Simulation summary

According to RPBE, cubic perovskite RbPbI3 has a formation energy per atom of -1.15 eV per atom.
According to PBEsol, tetragonal SrCaSn2O6 [P4/mmm] has a formation energy per atom of -2.23 eV per atom.
According to LDA, AgGeAs [P42/mmc] (remark: doubtful: it includes the strain energy of another functional's geometry) has a formation energy per atom of 0.40 eV per atom.
According to PET-MAD-S 1.6 (machine-learned potential), hexagonal LaRhIn [P-62m] has a formation energy per atom of -0.82 eV per atom.